When the (100) face of triiron aluminide (Fe$_3$Al) [I4/mmm] (8.0-Å-thick slab) is calculated with r²SCAN, the theoretical bandgap is 0.00 eV. When bulk Fe3Al (Fm-3m) is measured, the band gap is 0 eV (metallic, no gap).
When a (11-20) slab of CaHgI2 [R-3m, rhombohedral] (slab thickness = 11.0 Å) is calculated with HSE06, the IP is 6.02 eV.
We ran r2SCAN+rVV10 on HgZn2Se3 [Cc] and found that its average electron effective mass is 0.07 mₑ.
When Mo replacing Zr (Mo$_{Zr}$) in Zr$_2$VFe$_3$ [R$\bar{3}$m] (substituted fraction x = 1/8) is calculated with PBEsol, the electronic DOS in a window of about ±0.4 eV centered on the Fermi energy is 1.105 states/eV per atom, the spin polarization near the Fermi level is -16.61 %, the M$_{tot}$ per cell is 7.295 μ_B and the largest on-site spin moment is 0.971 μ_B.
When AgZn$_7$Ga$_4$ [P$\bar{3}$m1] is calculated with PBEsol, the electronic DOS in a window of about ±0.4 eV centered on the Fermi energy is 0.273 states/eV per atom.
We ran r²SCAN on neutral antisite Sc on the Hf sublattice (Sc$_{Hf}$) (next to 3 Hf, 1 Sc and 12 Zn) in ScHf$_3$Zn$_8$ [P3m1] (periodic cell with 36 atoms) and found that its mean outward relaxation of the nearest neighbours around the defect is 0.011 angstrom and its maximum change in position of a host atom is 0.018 angstrom.
We ran HSE06 on the Pb$_2$SnS$_3$ (001) surface [Immm] (6.2-Å-thick slab) and found that its theoretical bandgap is 0.00 eV.
We ran PBEsol on the Ta$_3$VN$_4$ (11$\bar{2}$0) surface [P$\bar{6}$m2] (5.8-Å-thick slab) and found that its theoretical bandgap is 0.00 eV.
We ran MACE-MPA-0 (machine-learned potential) on ordered Y$_2$Si$_{0.5}$Ge$_{0.5}$S [I$\bar{4}$m2] and found that its shear modulus (VRH average) is 45.72 GPa, its E$_{VRH}$ is 114.1 GPa, its elastic stiffness coefficient c$_{11}$ is 186.8 GPa, its elastic stiffness coefficient c$_{12}$ is 22.66 GPa, its elastic stiffness coefficient c$_{13}$ is 20.39 GPa and its elastic stiffness coefficient c$_{33}$ is 177.3 GPa.
When the SrPd$_2$In (11$\bar{2}$0) surface [R$\bar{3}$m] (11.5-Å-thick slab) is calculated with mBEEF, the workfunction is 3.68 eV.
We ran BEEF-vdW on a neutral Al-on-Fe antisite in La2FeAlO6 [R-3] (40-atom cell) (remark: not the ground state) and found that its M$_{tot}$ per cell is 15 μ_B and its largest on-site spin moment is 3.973 μ_B.
We ran PET-OMAD-S (machine-learned potential) on Sc$_5$CN$_4$ [I4/m] and found that its heat of formation is -1.70 eV per atom.
We ran MVS on the La$_2$Ru$_2$Al (100) surface [Immm] (4.0-Å-thick slab) and found that its electronic DOS in a window of about ±0.2 eV centered on the Fermi energy is 0.711 states/eV per atom.
We ran PBEsol on a (100) slab of CeAu4Zn2 [I4/mmm, tetragonal] (slab thickness = 6.9 Å) and found that its average nearest-neighbor distance ⟨d$_{NN}$⟩ is 2.745 angstrom, its slab thickness between the outermost nuclei is 5.973 angstrom and its min. internuclear distance is 2.640 angstrom.
We ran PBEsol on Na$_4$H$_4$Cl$_5$F$_3$ [Cm] (remark: doubtful) and found that its directionally averaged hole effective mass (harmonic mean) is 2.097 mₑ.
We ran PBEsol on vanadium replacing Ti in Ti$_2$WGe$_2$ [P4/mbm] (substituted fraction x = 1/12) and found that its electronic DOS in a window of about ±0.4 eV centered on the Fermi energy is 0.498 states/eV per atom.